Within MS-B86bl, Hf3Zr3CN (space group P312) (2 + 2 superlattice) is found to have a DOS near EF (about ±0.4 eV) of 0.743 states/eV per atom.
Within OFR2, A15 V3Au (space group Pm-3n) is found to have a DOS near EF (about ±0.4 eV) of 1.365 states/eV per atom.
Within SG4, rhombohedral ZnSnTe2 (space group R-3m, #166) (SL with (m, n) = (1, 1)) is found to have a DOS near EF (about ±0.4 eV) of 0.306 states/eV per atom.
Within r2SCAN meta-GGA, rhombohedral FeCoPd3 (space group R3m, #160) is found to have a DOS near EF (about ±0.4 eV) of 0.825 states/eV per atom, a spin polarisation near the Fermi level of -65.66 % and a largest atomic spin magnetic moment of 3.156 μB.
orthorhombic ScTiAu2 (space group Pmm2, #25) (SL with (m, n) = (1, 1)) was studied in rMS-RPBEl, where its DOS near EF (about ±0.4 eV) equals 0.883 states/eV per atom, its spin polarisation near the Fermi level equals 26.74 % and its largest atomic spin magnetic moment equals 1.078 μB.
LaNiSnSi (space group Cmcm) was studied in HSE06 hybrid DFT, where its DOS near EF (about ±0.4 eV) equals 0.297 states/eV per atom.
Within r2SCAN-L, tetragonal Lu6Al2CO (space group P4/mmm, #123) (SL with (m, n) = (1, 1)) is found to have a DOS near EF (about ±0.4 eV) of 0.476 states/eV per atom.
Within BLYP, tetragonal Ti2MoRu4Ag (space group P4/mmm, #123) is found to have a DOS near EF (about ±0.4 eV) of 0.681 states/eV per atom.
Within DFT (PBEsol), orthorhombic Pt2Pd2Ni2AlGa (space group Pmmm, #47) (SL with (m, n) = (2, 2)) is found to have a DOS near EF (about ±0.4 eV) of 0.875 states/eV per atom, a spin polarisation near the Fermi level of -19.41 % and a largest atomic spin magnetic moment of 0.360 μB.
cubic IrPtAl2 (space group Fm-3m, #225) (SL with (m, n) = (1, 1)) was studied in HSE06 hybrid DFT, where its DOS near EF (about ±0.4 eV) equals 0.445 states/eV per atom.
Within HSE06 hybrid DFT, orthorhombic Pd3Se (space group Cmcm, #63) is found to have a DOS near EF (about ±0.4 eV) of 0.287 states/eV per atom.
tetragonal In2AsP (space group P4/mmm, #123) (SL with (m, n) = (3, 3)) was studied in HSE12, where its DOS near EF (about ±0.4 eV) equals 0.349 states/eV per atom.
Within DFT (PBEsol), TiIr5 (space group Cmmm) is found to have a DOS near EF (about ±0.4 eV) of 0.803 states/eV per atom.
MnNiN (space group P2/m) (1 + 1 superlattice) was studied in r2SCAN meta-GGA, where its DOS near EF (about ±0.4 eV) equals 0.535 states/eV per atom, its spin polarisation near the Fermi level equals -0.80 % and its largest atomic spin magnetic moment equals 2.543 μB.
Within DFT (PBEsol), rhombohedral Ba3PtPd8 (space group R-3m, #166) is found to have a DOS near EF (about ±0.4 eV) of 0.634 states/eV per atom.
trigonal Mo3MnSn2C2 (space group P3m1, #156) was studied in HLE17, where its DOS near EF (about ±0.4 eV) equals 0.723 states/eV per atom, its spin polarisation near the Fermi level equals 5.78 % and its largest atomic spin magnetic moment equals 3.199 μB.